When the CdZnS<sub>2</sub>(11-20) surface (R3m, #160) (5.9 Å film) is calculated with PBE+D3(BJ), the electron affinity (EA) is 3.83 eV.
We ran r2SCAN meta-GGA on the CdBe<sub>4</sub>S<sub>3</sub>Se<sub>2</sub>(11-20) surface (R3m, #160) (7.2 Å film) and found that its electron affinity (EA) is 3.20 eV.
We ran HSE06 hybrid DFT on the (010) surface of In3P2Sb (Imm2) (19.3 Å film) and found that its electron affinity (EA) is 3.95 eV.
We ran DFT (PBE) on the t-HfO<sub>2</sub>(100) surface (16.0 Å film) and found that its electron affinity (EA) is 1.78 eV. When HfO2 (phase not stated) is measured, the electron affinity is 2.7 eV.